According to SCAN+rVV10, the neutral O interstitial in La$_{3}$CrAlS$_{7}$ in P6$_{3}$ (supercell size: 24 atoms, reference: pure elements) (remark: doubtful: it includes the strain energy of another functional's geometry) has an energy of formation of -1.31 eV.
At the rVV10 level, a neutral Ta-on-Sn antisite in TaSn2Pt2Se10 in P-3m1 (45-atom cell, from the pure elements) shows an energy of formation of -1.32 eV.
At the DFT-PBEsol level, a neutral O interstitial in Zr5Ti3N4 in Pmm2 (36-atom cell, from the pure elements) shows an energy of formation of -4.86 eV.
According to DFT-r2SCAN, Zn$_{7}$S$_{3}$Se$_{4}$ in Imm2 has a mass per unit volume of 4.839 g/cc, an avg. NN distance r$_{NN}$ of 2.380 Å, an a of 3.922 Å, a lattice parameter b of 27.50 Å, a c-axis length of 5.533 Å and a mean interatomic distance between selenium and its 4 nearest neighbouring atoms of 2.438 Å.
According to PBEsol+DMFT, the (110) facet of TiAuAl in I4mm (6.2 Å slab) has a maximum long-time d-shell magnetic moment in the paramagnetic phase of 0.577 Bohr magnetons, a largest equal-time local magnetic moment of any d shell of 1.726 Bohr magnetons and a mass enhancement m*/m of 1.385.
According to r2SCAN+rVV10, Co substituting for Si (next to 1 Ge, 2 Si and 1 Sn) in Si4Ge3Sn in Cmm2 (1 in 16) has a calculated ε(lowest unoccupied) − ε(highest occupied) of 0.000 eV.
At the DFT-r2SCAN level, a Fe-on-Ni substitution in NiB$_{2}$SiO$_{6}$ in R$\bar{3}$ (1-in-7 replacement) shows an a of 4.482 Å, a c-axis length of 13.95 Å, a mean distance between the dopant and its 6 nearest neighbours of 2.132 Å and a per-atom volume change ΔV/V$_{0}$ of 0.576 %.
According to DFT (LDA), neutral interstitial In in ordered InP$_{0.5}$As$_{0.375}$Sb$_{0.125}$ in P3m1 (supercell size: 48 atoms, reference: pure elements) (remark: doubtful: it includes the strain energy of another functional's geometry) has an energy of formation of 1.54 eV.
At the HSE06+D3 level, a two-dimensional structure of Ta$_{2}$Cr$_{2}$O$_{11}$ in R$\bar{3}$m (1 monolayer) shows a calculated minimum direct band gap of 3.261 eV and a hole conductivity effective mass (directional harmonic mean) of 1.363 m_e.
At the OFR2 level, a neutral Si-on-Pd antisite in Hf$_{3}$Pd$_{4}$Ge$_{2}$Si$_{2}$ in C2/m (supercell size: 33 atoms) shows a density of states N(E) averaged over approximately E$_{F}$ ± 0.4 eV of 0.390 states/eV per atom.
According to PET-MAD-S 1.6 (machine-learned potential), Na$_{9}$TaV$_{2}$Te$_{12}$ in P3m1 has an average volume per atom of 31.0 Å^3/atom.
According to DFT-r2SCAN, a sheet of CdMn2Br6 has an a of 6.785 Å and a thickness d from the bottommost to the topmost atom of 3.052 Å.